First-principles data

When Bi1 Ti3 (Pm-3n, no. 223) is calculated with SCAN+rVV10, the electronic DOS in a window of about ±0.2 eV centered on the Fermi energy is 1.671 states/eV per atom.